compound  space group  method  remark  magnetic moment [μB per atom]
pavonite (AgBi<sub>3</sub>S<sub>5</sub>)  -  r2SCAN+rVV10  -  0.00
Au3MoTe3  Pm  GGA-PBEsol  -  0.00
NaBiGeS4  P4/nnc  r2SCAN+rVV10  -  0.00
Cu1 Ga1 Ge2 N4  I-4  r2SCAN+rVV10  -  0.00
N2 Na1 W1  P6<sub>3</sub>/mmc  rev-vdW-DF2  -  0.00
Ba1 O14 Si4 Ta2  Cmm2  r²SCAN  -  0.00
Ag2 Al3 Pr1  P6/mmm  GGA-PBEsol  4f moments left out  0.00
alpha-Ga2O3  R-3c  r2SCAN+U  -  0.00
Be1 Co1 Cu1 O3  R3m  r2SCAN+U  -  0.00
C14 P1 Si13  R3  r²SCAN  -  0.00
ScSbO3  R3m  r2SCAN+rVV10  -  0.00
Ac3Sb2S2  I213  r²SCAN  the magnetic order is undecided  0.04
titanite-type CaSi<sub>2</sub>O<sub>5</sub>  -  r²SCAN  -  0.00
Cs3 F16 O2 P3  P-1  r2SCANh  -  0.00
Al1 Li1 O20 Pd4 Zn14  P-42m  r²SCAN  -  0.00
Ba5 Pd6  Cmmm  r²SCAN  -  0.00